formula  symmetry  case  theory  remark  result
Mg-doped Pbcn HfO2 (6.25 cat.% Mg) with compensating O vacancies on 3.12% of O sites  -  no applied stress, one SQS realization with cell contents Hf30Mg2O62  PBEsol  not checked against measurements  energy relative to the polar Pca21 phase 88.9 meV per formula unit
hydroxylated monoclinic ZrO2(-111), with 2.3 terminal OH, 2.3 bridging OH and 2.3 H2O per nm²  -  etch step *Zr + *OH + HF(g) → *Zr-F + H2O(g) (HF turning OH into H2O), 1.33 nm² cell  r²SCAN+rVV10  -  zero-point correction to the adsorption energy before reaction 0.08 eV; zero-point correction to the reaction energy (from the separated reactants to the separated products) -0.01 eV
AlMe3 adsorbed on bare RuO2(110)  -  coverage 0.85 per nm², reacted: split into AlCH3 (on O and Ru) and C2H6 (unbound), 2 Al-C bonds opened and 1 C-C bond formed  r²SCAN+rVV10  this method missed its lab check; the slab's magnetism is unchecked; the slab's magnetism is probably much exaggerated; counts from the monomer, though the vapour can be largely dimers; other products may be lower  reactive adsorption energy from the gas (negative if exothermic) -4.55 eV
a shorted capacitor of wurtzite AlN (0001) between WSi2(110) electrodes  -  8 cation planes thick, tetragonal WSi2 strained to fit the film, abrupt single-domain model  PBEsol on r²SCAN+rVV10 geometries  the same calculation in HSE06 missed its lab check; an electrode reconstructed  electron barrier (interface that the polarization points away from) 2.20 eV; electron barrier (interface that the polarization points toward) 2.51 eV; hole barrier (interface that the polarization points away from) 2.03 eV; hole barrier (interface that the polarization points toward) 1.72 eV
4H-SiC  P63mc  B on C's site next to B on Si's site, in its lowest form at each charge  r²SCAN  not checked against measurements  lowest principal value of the elastic dipole (positive if it expands the crystal) (charge 0) -1.9 eV; middle principal value of the elastic dipole (positive if it expands the crystal) (charge 0) 0.6 eV; highest principal value of the elastic dipole (positive if it expands the crystal) (charge 0) 1.2 eV
gaseous Hdmae  -  name: 2-dimethylaminoethanol  ωB97M-V without VV10//ωB97X-D3(BJ)  -  dipole moment 2.62 D; mean static electronic polarizability 10.0 Å³
Ir(111) with 1.0×10¹⁴ cm⁻² F adsorbed on the terrace  -  etch step *IrF3 + *F → IrF4(g) (the Ir is an adatom, and takes F from the terrace), surface area of 1.02 nm² per cell  RPBE//r²SCAN+rVV10  not checked against measurements  reaction energy (to the adsorbed products, before desorption) 0.62 eV; reaction energy (to the adsorbed product in its lowest form found) 0.43 eV
Cu + Tc system (two neutral atoms in free space)  -  pair energy minus the sum of the isolated-atom energies, lowest state found  scalar-relativistic r²SCAN  not checked against measurements; r2SCAN's free Tc atom has a configuration that isn't the lowest in CCSD(T)  interaction energy (1.5 Å apart) 10.79 eV; interaction energy (1.6 Å apart) 6.014 eV; interaction energy (1.8 Å apart) 0.915 eV; interaction energy (2 Å apart) -1.105 eV; interaction energy (2.2 Å apart) -1.896 eV
the gas-phase dissociative electron attachment e⁻ + SiCl2(OSiH3) → SiCl2⁻ + SiH3O  -  -  PBE0-D3(BJ)//ωB97X-D3(BJ)  not checked against measurements  thermochemical threshold energy at 0 K 2.49 eV
Rh  Fm-3m  dissolved Li  RPBE on r²SCAN geometries  the same calculation in r2SCAN missed its lab check on differences between solutes  equilibrium activation energy of diffusion by vacancies, from its most stable site 3.24 eV
Cl interstitial in amorphous In-Ga-O (In:Ga = 1:5)  -  where at charge -1 it settles as chloride, Cl forming a 2.38 Å bond to Ga and a 2.70 Å bond to In, Fermi level at the bottom of the conduction band, ½Cl2 as the reference state  HSE06 (relaxed in HSE06)  a learned potential made the glass; not checked against measurements; one site in one model  formation energy (charge -1) -0.62 eV
SiN:H (amorphous, H content 20 at.%, model Si44N62H26)  -  reaction Si-N + H2O → Si-OH + H-N of one molecule with one Si-N bond, scission of a representative 1.71 Å bond, with 4 N around the attacked silicon and 3 Si around the leaving nitrogen, whose other bonds lie 111° and 131° from it  r²SCAN+rVV10  this method missed its lab check on reaction energies; the glass is a bond-switching model; other bonds change too; the attacked bond doesn't fully break  free energy of reaction (each gas at 1 bar, 25 °C) 1.63 eV; free energy of reaction (each gas at 1 bar, 400 °C) 2.30 eV; free energy of reaction (each gas at 1 bar, 900 °C) 3.17 eV
one O2 molecule on suspended single-layer h-BN with a tetravacancy (one N plus its three neighbors) whose 6 edge atoms are substituted with O  -  -  rev-vdW-DF2 on r²SCAN+rVV10 geometries  r2SCAN+rVV10 missed its lab check on the few such cases measured  adsorption energy (in its physisorption well, negative if bound) -0.116 eV
scission of surface-bound Mo(CO)4 into surface-bound Mo(CO)3 and CO on Mo(321)  -  -  harmonic transition-state theory on RPBE//rev-vdW-DF2  -  log10 of the forward rate constant in s⁻¹ (200 °C) 4.8; log10 of the forward rate constant in s⁻¹ (300 °C) 6.1; log10 of the forward rate constant in s⁻¹ (400 °C) 7.0; log10 of the backward rate constant in s⁻¹ (300 °C, per site at unit coverages) 3.8
polar orthorhombic (Pca21) ZrO2 with C on 6.25% of the cation sites  -  stress-free, one quasi-random Zr30C2O64 cell  r²SCAN+rVV10  -  volume per cation site 33.92 Å³; mean polar displacement of the anions from their fluorite sites 0.260 Å
yttrium interstitial in amorphous SiO2  -  mean over the most stable site of each cell  r²SCAN+rVV10 on r²SCAN geometries  not checked against measurements; a learned potential made the glass; charge or spin leaves the guest in some cells  transition level above valence band (+3/+2) 2.17 eV; transition level above valence band (+2/+1) 2.19 eV